Simulation summary

TaV3Co2 (Fmm2) by MACE-MPA-0 (machine-learned potential) → atomic volume 13 Å3/atom
MnPt6Zn5 (Cmmm), (010) slab, 6.0 Å thin film by DFT-HSE06 (remark: not the ground state) → electron work function 4.7 eV
C15 PuPt2, neutral Pt-on-Pu antisite (Pt_Pu), supercell size: 24 atoms by DFT-PBEsol → electronic density of states near the Fermi level (within about 0.4 eV) 2.143 states/eV per atom, spin polarization P close to the Fermi level 76.74 %, total spin magnetic moment of the cell 35.23 μB, largest single-site spin moment (m_max) 4.931 μB
Ag4CuZn5 (P4/mmm), (110) surface, 6.3 Å film by DFT-r2SCAN → electronic density of states near the Fermi level (within about 0.2 eV) 0.325 states/eV per atom
MgY2Ag5 (I4/mmm), neutral Ag vacancy (V_Ag) (next to 8 Ag, 4 Mg and 2 Y), 32-atom simulation cell, with respect to the elemental phases by DFT-HSE06 (remark: doubtful: it includes the strain energy of another functional's geometry) → defect formation energy 0.9 eV
FePdNi (I4mm), (100) slab, 5.2 Å thin film by DFT-r2SCAN → electronic density of states near the Fermi level (within about 0.2 eV) 0.774 states/eV per atom, spin polarization P close to the Fermi level -62.92 %, largest single-site spin moment (m_max) 3.184 μB
La2CoGe2 (C2/m) by DFT-r2SCAN → electronic density of states near the Fermi level (within about 0.4 eV) 0.747 states/eV per atom
Sc2SiTe (R-3m), (10-10) slab, 3.4 Å thin film by DFT (LDA) → electronic density of states near the Fermi level (within about 0.2 eV) 0.614 states/eV per atom
SrPb4Se5 (Immm), (010) slab, 9.2 Å thin film by DFT-r2SCAN → mean nearest-neighbour distance 3.013 Å, slab thickness d between the centres of the outermost atoms 6.152 Å, shortest interatomic distance 2.958 Å
CuTi4InSe8 (I-4m2), neutral Se vacancy (V_Se) (next to 1 In and 3 Ti), 28-atom simulation cell, with respect to the elemental phases by DFT-PBEsol → defect formation energy 2.2 eV
BaPdTe, (110) thin film, film thickness ~11 Å, plane indexed on the ordered lattice by DFT-r2SCAN → ionisation energy 3.4 eV
TaSi2C3 (Cm), Sc replacing Ta (Sc_Ta) (site 2 of 2), 1 out of 6 by OFR2 → electronic density of states near the Fermi level (within about 0.4 eV) 0.215 states/eV per atom